crystal  case  theory  magnetic moment of the Mn solute [μB]
Mn at the Σ5 (210)[001] symmetric tilt grain boundary in fcc Rh  substituting for Rh, 6.19 solute atoms per nm²  DFT-PBEsol  3.73
Mn at the Σ17 (410)[001] symmetric tilt grain boundary in fcc Cu  replacing Cu, 1.26 solute atoms per nm²  DFT-PBEsol  3.91